Computed values

Q: What does HSE06 ΔSCF on r2SCAN geometries give for a Ga atom (with a share of the trapped electrons; neighbours O at 1.90, 1.91 and 1.92 Å; nearest metal Ga at 2.55 Å; 1.57 Å from the defect) at an O vacancy (charge 0; the missing O was bonded to 2 In and 2 Ga; nearest metals Ga at 1.6 Å, Ga at 1.7 Å, In at 2.6 Å, In at 2.8 Å and Ga at 3.4 Å) in amorphous In-Ga oxide (In:Ga = 2:1) (remark: not checked against measurements; a learned potential made the glass; includes a lasting rearrangement of the glass)?
A: The core-level Ga 2p binding-energy shift (relative to its element's mean in the defect-free film) is 0.08 eV.

Task: estimate the LAK ΔSCF on r2SCAN geometries result for a Ga atom (neighbours O at 1.82, 1.84, 1.85 and 1.87 Å; nearest metal In at 3.11 Å; 2.11 Å from the defect) at an O vacancy (charge +2; the missing O was bonded to 4 Ga; nearest metals Ga at 2.1 Å, Ga at 2.3 Å, Ga at 2.4 Å, Ga at 2.7 Å and Ga at 3.1 Å) in amorphous oxide of In and Ga in the atomic ratio 1:5 (remark: not checked against measurements; a learned potential made the glass; includes a lasting rearrangement of the glass; without the cell's charged background, about 0.2 eV higher per unit of positive charge).
Answer: core-level Ga 2p binding-energy shift (relative to its element's mean in the defect-free film) 0.59 eV

Task: estimate the PBEsol ΔSCF on HSE06 geometries result for a Ga atom (bonded to 4 O at 1.85 to 1.87 Å; 3.8 Å from the defect's centre; 1.8 Å into the amorphous InGaZn4O7 from the interface) at an O vacancy with added 2 H (charge +4; 2.0 Å into the amorphous InGaZn4O7 from the interface) in a stack of a-HfO<sub>2</sub>/a-InGaZn<sub>4</sub>O<sub>7</sub> stack (remark: atoms' shifts narrowly missed their lab check; one small model of the interface; includes a wider rearrangement of the stack; the passivant doesn't stay bonded at the defect).
Answer: core-level Ga 2p binding-energy shift (relative to the mean line inside the amorphous InGaZn4O7 without the defect) 0.49 eV, initial-state part of the Ga 2p shift (relative to the mean line inside the amorphous InGaZn4O7 without the defect) 0.61 eV and final-state (screening) part of the Ga 2p shift (relative to the mean line inside the amorphous InGaZn4O7 without the defect) -0.12 eV

Q: What does HSE06 ΔSCF on r2SCAN geometries give for a Ga atom (with a share of the trapped electrons; neighbours O at 1.88, 1.90 and 1.96 Å; nearest metal In at 2.71 Å; 1.75 Å from the defect) at an O vacancy with one H 2.7 Å away (charge -1; as H on metal; the missing O was bonded to 2 In and 1 Ga; the metals nearest to the vacant site are In at 1.5 Å, Ga at 1.7 Å, In at 2.9 Å, Zn at 3.2 Å and In at 3.3 Å) in amorphous 3:1:1 indium-gallium-zinc oxide (remark: not checked against measurements; a learned potential made the glass; metals trap two of the electrons, and in HSE06 such forms are almost never as stable as charge +1; includes a lasting rearrangement of the glass; without the cell's charged background, about 0.2 eV higher per unit of positive charge)?
A: The core-level Ga 2p binding-energy shift (relative to its element's mean in the defect-free film) is -0.14 eV.

Task: estimate the HSE06 ΔSCF result for a Ga atom (bonded to 1 F at 1.78 Å and 3 N at 1.93 to 1.95 Å; bonded to the added F; 0.8 Å into the GaN from the interface at the Ga face (0001) of GaN) at a Ga dangling bond (backed by three N) with added F (charge 0; at the interface at the Ga face (0001) of GaN) in a stack of SiO2 on the polar faces of GaN (remark: atoms' shifts narrowly missed their lab check; one small model of the interface).
Answer: core-level Ga 2p binding-energy shift (relative to the same atom without the defect) 0.46 eV

Task: estimate the r2SCAN ΔSCF on HSE06 geometries result for a Ga atom (bonded to 1 H at 1.81 Å and 4 N at 1.97 to 2.02 Å; bonded to the added H; 4.0 Å into the GaN from the interface at the N face (000-1) of GaN) at interstitial H (charge -1; 4.7 Å into the GaN from the interface at the N face (000-1) of GaN) in a stack of GaN with Si<sub>3</sub>N<sub>4</sub> films on its polar faces (remark: atoms' shifts narrowly missed their lab check; one small model of the interface).
Answer: core-level Ga 2p binding-energy shift (relative to the mean line inside the GaN without the defect) -0.65 eV

Q: What does LAK ΔSCF on r2SCAN geometries give for a Ga atom (with a share of the trapped electrons; neighbours O at 1.85, 1.88 and 1.90 Å; nearest metal Zn at 2.38 Å; 2.46 Å from the defect) at an O vacancy holding one H (charge -1; as H on metal; the missing O was bonded to 2 Ga and 1 Zn; nearest metals Ga at 1.7 Å, Zn at 1.9 Å, Ga at 2.5 Å, Zn at 3.2 Å and Ga at 3.3 Å) in amorphous 1:3:6 indium-gallium-zinc oxide (remark: not checked against measurements; a learned potential made the glass; it may ionize in a larger cell; metals trap two of the electrons, and in HSE06 such forms are almost never as stable as charge +1; without the cell's charged background, about 0.2 eV higher per unit of positive charge)?
A: The core-level Ga 2p binding-energy shift (relative to its element's mean in the defect-free film) is -1.08 eV.

Task: estimate the HSE06 ΔSCF on r2SCAN geometries result for a Ga atom (neighbours O at 1.78, 1.81 and 1.90 Å; H at 1.67 Å; nearest metal Ga at 3.09 Å; 1.67 Å from the defect) at an O vacancy holding one H (charge +1; as H on metal; the missing O was bonded to 2 In and 1 Ga; nearest metals Ga at 1.9 Å, In at 1.9 Å, In at 2.5 Å, Ga at 2.9 Å and Zn at 3.0 Å) in amorphous 2:3:1 indium-gallium-zinc oxide (remark: not checked against measurements; a learned potential made the glass; without the cell's charged background, about 0.2 eV higher per unit of positive charge).
Answer: core-level Ga 2p binding-energy shift (relative to its element's mean in the defect-free film) 0.57 eV

Task: estimate the PBEsol ΔSCF on HSE06 geometries result for a Ga atom (bonded to 4 O at 1.81 to 1.91 Å; 3.8 Å from the defect's centre; 2.8 Å into the amorphous InGaZnO4 from the interface) at interstitial O (charge +2; 6.2 Å into the amorphous InGaZnO4 from the interface) in a stack of a-SiO<sub>2</sub>/a-InGaZnO<sub>4</sub> stack (remark: atoms' shifts narrowly missed their lab check; one small model of the interface; includes a wider rearrangement of the stack; an unsure alignment; atoms move off their sites).
Answer: core-level Ga 2p binding-energy shift (relative to the mean line inside the amorphous InGaZnO4 without the defect) 0.23 eV, initial-state part of the Ga 2p shift (relative to the mean line inside the amorphous InGaZnO4 without the defect) 0.24 eV and final-state (screening) part of the Ga 2p shift (relative to the mean line inside the amorphous InGaZnO4 without the defect) -0.01 eV

Task: estimate the HSE06 ΔSCF on r2SCAN geometries result for a metal with a share of the trapped electrons at an O vacancy holding one H (charge -1; with two electrons trapped on metals) in amorphous oxide of In and Ga in the atomic ratio 1:1 (remark: not checked against measurements; a learned potential made the glass; without the cell's charged background, about 0.2 eV higher per unit of positive charge; some sites may ionize in a larger cell; some sites aren't minima in HSE06; some sites include a lasting rearrangement of the glass; most sites are probably less stable than at charge +1).
Answer: core-level Ga 2p binding-energy shift (relative to its element's mean in the defect-free film, mean over 24 sites where that is Ga) -0.57 eV, core-level Ga 2p binding-energy shift (relative to its element's mean in the defect-free film, lowest of 24 sites where that is Ga) -1.33 eV, core-level Ga 2p binding-energy shift (relative to its element's mean in the defect-free film, highest of 24 sites where that is Ga) 0.20 eV, core-level Ga 2p binding-energy shift (relative to its element's mean in the defect-free film, mean over the 15 sites where it's bonded to 3 O) -0.51 eV, core-level Ga 2p binding-energy shift (relative to its element's mean in the defect-free film, mean over the 6 sites where it's bonded to 4 O) -0.78 eV and core-level In 3d binding-energy shift (relative to its element's mean in the defect-free film, mean over 36 sites where that is In) -0.51 eV

Q: What does LAK ΔSCF on r2SCAN geometries give for a Ga atom (neighbours O at 1.83, 1.84, 1.86 and 1.87 Å; nearest metal In at 3.21 Å) in amorphous 10:1:1 indium-gallium-zinc oxide (quenched sample no. 7, free of defects) (remark: not checked against measurements; a learned potential made the glass)?
A: The core-level Ga 2p binding-energy shift (relative to its element's mean in the defect-free film) is -0.12 eV.

Q: What does LAK ΔSCF on r2SCAN geometries give for a Ga atom (with a share of the trapped electrons; neighbours O at 1.89, 1.95 and 2.00 Å; nearest metal Ga at 2.48 Å; 1.83 Å from the defect) at an O vacancy holding one H (charge -1; as H on metal; the missing O was bonded to 3 Ga; nearest metals Ga at 1.5 Å, Ga at 1.8 Å, Ga at 2.2 Å, Ga at 3.3 Å and Ga at 3.4 Å) in amorphous Ga2O3 (remark: not checked against measurements; a learned potential made the glass; metals trap two of the electrons; without the cell's charged background, about 0.2 eV higher per unit of positive charge)?
A: The core-level Ga 2p binding-energy shift (relative to its element's mean in the defect-free film) is -0.72 eV.

Task: estimate the r2SCAN ΔSCF result for a Ga atom (neighbours O at 1.83, 1.84, 1.84 and 1.92 Å; nearest metal Ga at 2.81 Å; 3.63 Å from the defect) at interstitial H (charge +1; as a hydroxyl; nearest metals Ga at 2.3 Å, Ga at 2.4 Å, Ga at 2.7 Å, Ga at 2.9 Å and Ga at 3.0 Å) in amorphous oxide of Ga and Zn in the atomic ratio 5:1 (remark: not checked against measurements; a learned potential made the glass; without the cell's charged background, about 0.2 eV higher per unit of positive charge).
Answer: core-level Ga 2p binding-energy shift (relative to its element's mean in the defect-free film) -0.23 eV

Task: estimate the r2SCAN ΔSCF on HSE06 geometries result for a Ga atom (bonded to 5 O at 1.81 to 2.09 Å; 2.5 Å from the defect's centre; 0.1 Å into the β-Ga2O3 from the interface) at interstitial H (charge +1; 0.1 Å into the amorphous Al2O3 from the interface) in a stack of amorphous Al<sub>2</sub>O<sub>3</sub> film on a β-Ga<sub>2</sub>O<sub>3</sub>(-201) substrate (remark: atoms' shifts narrowly missed their lab check; one small model of the interface; the glass has partly ordered).
Answer: core-level Ga 2p binding-energy shift (relative to the mean line inside the β-Ga2O3 without the defect) 0.98 eV

Q: What does HSE06 ΔSCF on r2SCAN geometries give for a Ga atom (with a share of the trapped electrons; neighbours O at 1.84, 1.91 and 2.04 Å; nearest metal Zn at 2.41 Å; 4.08 Å from the defect) at interstitial H (charge -1; as a hydroxyl; nearest metals Zn at 2.2 Å, Ga at 2.5 Å, Zn at 2.5 Å, Zn at 2.7 Å and Ga at 3.0 Å) in amorphous oxide of Ga and Zn in the atomic ratio 1:1 (remark: not checked against measurements; a learned potential made the glass; metals trap two of the electrons; without the cell's charged background, about 0.2 eV higher per unit of positive charge)?
A: The core-level Ga 2p binding-energy shift (relative to its element's mean in the defect-free film) is -1.17 eV.

Q: What does LAK ΔSCF on r2SCAN geometries give for a Ga atom (with a share of the trapped electrons; neighbours O at 1.86, 1.94 and 2.00 Å; nearest metal Zn at 2.47 Å; 1.85 Å from the defect) at an O vacancy (charge 0; the missing O was bonded to 2 Ga and 1 Zn; nearest metals Zn at 1.5 Å, Ga at 1.8 Å, Ga at 2.1 Å, Zn at 3.1 Å and Zn at 3.3 Å) in amorphous 1:1:2 indium-gallium-zinc oxide (remark: not checked against measurements; a learned potential made the glass; includes a lasting rearrangement of the glass)?
A: The core-level Ga 2p binding-energy shift (relative to its element's mean in the defect-free film) is -0.55 eV.

Task: estimate the LAK ΔSCF on r2SCAN geometries result for a Ga atom (neighbours O at 1.81, 1.89 and 1.92 Å; H at 1.54 Å; nearest metal Ga at 2.93 Å; 1.54 Å from the defect) at an O vacancy with two H 3.5 and 4.1 Å away (charge 0; as two H on metals; the missing O was bonded to 1 In and 2 Ga; the metals nearest to the vacant site are Ga at 2.0 Å, In at 2.0 Å, Ga at 2.3 Å, In at 3.0 Å and In at 3.5 Å) in amorphous oxide of In and Ga in the atomic ratio 1:2 (remark: not checked against measurements; a learned potential made the glass).
Answer: core-level Ga 2p binding-energy shift (relative to its element's mean in the defect-free film) -0.19 eV

Task: estimate the HSE06 ΔSCF on r2SCAN geometries result for a Ga atom (with a share of the trapped electrons; neighbours O at 1.88, 1.97 and 2.03 Å; nearest metal Zn at 2.71 Å; 1.57 Å from the defect) at an O vacancy (charge 0; the missing O was bonded to 1 In, 1 Ga and 1 Zn; nearest metals Ga at 1.6 Å, Zn at 1.8 Å, In at 2.5 Å, Zn at 3.2 Å and Ga at 3.3 Å) in amorphous 1:2:1 indium-gallium-zinc oxide (remark: not checked against measurements; a learned potential made the glass).
Answer: core-level Ga 2p binding-energy shift (relative to its element's mean in the defect-free film) -0.45 eV

Task: estimate the r2SCAN ΔSCF result for a Ga atom (neighbours O at 1.83, 1.86, 1.88 and 1.91 Å; nearest metal Ga at 2.84 Å; 2.13 Å from the defect) at an O vacancy (charge +2; the missing O was bonded to 1 Ga and 2 Zn; nearest metals Zn at 2.1 Å, Ga at 2.1 Å, Zn at 2.9 Å, In at 2.9 Å and Ga at 3.1 Å) in amorphous InGaZnO4 (cooled at 3 K/ps) (remark: not checked against measurements; a learned potential made the glass; includes a lasting rearrangement of the glass; without the cell's charged background, about 0.2 eV higher per unit of positive charge).
Answer: core-level Ga 2p binding-energy shift (relative to its element's mean in the defect-free film) 0.47 eV

Task: estimate the r2SCAN ΔSCF on HSE06 geometries result for a Ga atom (bonded to 1 N at 1.91 Å and 4 O at 1.93 to 2.11 Å; bonded to the added N; 0.9 Å into the amorphous In3GaZn2O8 from the interface) at an O vacancy with added N (charge -1; 0.1 Å into the amorphous In3GaZn2O8 from the interface) in a stack of amorphous Al2O3 on amorphous In3GaZn2O8 (remark: atoms' shifts narrowly missed their lab check; one small model of the interface).
Answer: core-level Ga 2p binding-energy shift (relative to the same atom without the defect) -0.55 eV

Task: estimate the HSE06 ΔSCF on r2SCAN geometries result for a Ga atom (with a share of the trapped electrons; neighbours O at 1.85, 1.95 and 1.98 Å; nearest metal In at 2.66 Å; 2.41 Å from the defect) at interstitial H (charge -1; as a hydroxyl; nearest metals Zn at 2.4 Å, Ga at 2.4 Å, In at 2.6 Å, In at 2.8 Å and Zn at 3.0 Å) in amorphous In-Ga-Zn oxide (In:Ga:Zn = 2:1:3) (remark: not checked against measurements; a learned potential made the glass; metals trap two of the electrons, and in HSE06 such forms are almost never as stable as charge +1; without the cell's charged background, about 0.2 eV higher per unit of positive charge).
Answer: core-level Ga 2p binding-energy shift (relative to its element's mean in the defect-free film) -0.35 eV

Q: What does r2SCAN ΔSCF give for a Ga atom (neighbours O at 1.88, 1.91, 1.91 and 2.00 Å; H at 1.69 Å; nearest metal Zn at 2.91 Å; 1.69 Å from the defect) at interstitial H (charge -1; as H on metal; nearest metals Ga at 1.7 Å, In at 2.1 Å, In at 2.1 Å, In at 2.9 Å and Ga at 3.2 Å) in amorphous 3:2:1 indium-gallium-zinc oxide (remark: not checked against measurements; a learned potential made the glass; usually not the lowest form at this charge; without the cell's charged background, about 0.2 eV higher per unit of positive charge)?
A: The core-level Ga 2p binding-energy shift (relative to its element's mean in the defect-free film) is -0.14 eV.

Task: estimate the HSE06 ΔSCF on r2SCAN geometries result for Cd on Ga's site next to N on P's site in zinc-blende GaP (F-43m) (charge -1, atom: Ga with 1 N at 1.99 Å and 3 P at 2.39 to 2.42 Å, 2.0 Å from the defect) (remark: such values missed their lab check, which had only other elements; one k-point can split like atoms by about 0.3 eV).
Answer: core-level Ga 2p binding-energy shift (relative to the perfect crystal) -0.14 eV

Q: What does LAK ΔSCF on r2SCAN geometries give for a Ga atom (with a share of the trapped electrons; neighbours O at 1.92, 1.94 and 1.97 Å; nearest metal Zn at 2.41 Å; 1.82 Å from the defect) at an O vacancy holding one H (charge -1; as H on metal; the missing O was bonded to 1 In, 1 Ga and 1 Zn; nearest metals Ga at 1.8 Å, Zn at 1.9 Å, Zn at 2.5 Å, In at 2.7 Å and Ga at 3.6 Å) in amorphous 2:1:2 indium-gallium-zinc oxide (remark: not checked against measurements; a learned potential made the glass; it may ionize in a larger cell; metals trap two of the electrons, and in HSE06 such forms are almost never as stable as charge +1; without the cell's charged background, about 0.2 eV higher per unit of positive charge)?
A: The core-level Ga 2p binding-energy shift (relative to its element's mean in the defect-free film) is -0.76 eV.